Calculated properties

Within r²SCAN on r²SCAN+rVV10 geometries, the reaction P=O + HCl → P(Cl)-OH of one molecule with one P=O bond in phosphorus-doped oxide (PSG) with 1 P per 8 Si (Si32P4O74 cell) (at one typical double bond, 1.45 Å long, between O bonded to 1 P in all and the attacked P, whose O ligands lie at 1.45, 1.57, 1.58 and 1.58 Å) (remark: the same calculation in r2SCAN+rVV10 missed its lab check on reaction energies; the glass is a bond-switching model) is found to have a ΔEr with respect to the isolated gas molecule and the empty glass host (exothermic if < 0) of 1.12 eV.
HCOOH* dissociation to CHOH* + O* on CH2CHCH2/Ir(211) with 1.8 CH2CHCH2 species/nm² (1.09 nm² surface supercell) was studied in r²SCAN+rVV10//rev-vdW-DF2 (remark: not checked against measurements), where its ΔE of reaction with adsorbates at infinite separation equals -0.50 eV.
H2(ads) → 2 H(ads) on Ru(0001) covered with 6.9 CH3 nm⁻² (1.02 nm² surface supercell) was studied in RPBE//rev-vdW-DF2 (remark: not checked against measurements), where its ΔE of reaction with adsorbates at infinite separation equals -0.29 eV.
Within rev-vdW-DF2, the reaction cyclo[CH2CH2CH2CH2CH2CH]* → cyclo[CH2CH2CH2CH2CHCH]* + H* on Si-terminated Mo5Si3(110) (remark: not checked against measurements) is found to have a ΔE of reaction with adsorbates at infinite separation of -0.43 eV.
The etch step *Sn + *OH + HBr(g) → *Sn-Br + H2O(g) (HBr turning OH into H2O; once the site has reacted with 1 HBr) on bare rutile SnO2(110) (1.29 nm² cell) was studied in HSE06-D3(BJ)//r²SCAN+rVV10 (remark: not checked against measurements; sensitive to the slab's thickness), where its reaction energy from separated reactants to separated products equals 0.72 eV, its ΔEr for the most favorable site identified (isolated reactants → isolated products) equals -0.11 eV and its final-state energy relative to the separated reactants (products still adsorbed) equals -1.34 eV.
Within r²SCAN+rVV10//rev-vdW-DF2, the reaction Si3H8* → SiH3SiH2* + SiH3* on Ru/Si-terminated CsCl-type RuSi(110) precovered with 6.2 CO per nm² (0.97 nm² surface supercell) (remark: not checked against measurements; it may split as it lands) is found to have a ΔE of reaction with adsorbates at infinite separation of -1.36 eV.
Within r²SCAN+rVV10, the reaction O-H* + ZrCl4 → O-ZrCl3* + HCl (first ligand exchange) on amorphous InGaZnO4 with 6.9 OH per nm² (1.16 nm² cell) (remark: not checked against measurements; one patch of a glass that a learned potential made) is found to have an E(separated products) − E(separated reactants) at the best site found of -1.39 eV.
Within RPBE//rev-vdW-DF2, the elementary step BHCl2* + * → BCl2* + H* on Rh(100) (remark: not checked against measurements) is found to have a ΔE of reaction with adsorbates at infinite separation of -0.24 eV.